First-principles data

With r²SCAN, we obtain for tetragonal FeMn4RuTi6 (I4/mmm, no. 139) (remark: doubtful) an E_mix (ref. Ti3Mn2Fe and Ti3Mn2Ru, both P4/mmm) of 4.491 meV per atom, a Poisson's ratio (Voigt–Reuss–Hill average) of 0.160, a longitudinal sound velocity vl (polycrystalline) of 5.467 km s⁻¹, a polycrystalline shear wave velocity of 3.479 km s⁻¹ and an elastic Debye temperature θD of 475.3 K.